{"compound": "free-standing Hf0.5Zr0.5O2 slab (parent phase: polar orthorhombic Pca21, orientation: (101), cation layers: 8)", "system": "P ∥ c, alternating Hf/Zr planes, 3 HF(ads)/37 Å² on each face", "method": "r²SCAN+rVV10", "remark": "not checked against measurements; includes the effect of the field from its faces' net charge; it may have no barrier to the lower form; only metastable", "surface excess stress per side of the slab, parallel to the 5.04 Å cell axis (negative if compressive) [N/m]": -1.09, "half the slab's total excess 2D stress perpendicular to the 5.04 Å lattice vector (tensile positive) [N/m]": -0.41, "excess shear stress per face along the 5.04 Å cell edge (absolute value) [N/m]": 0.46}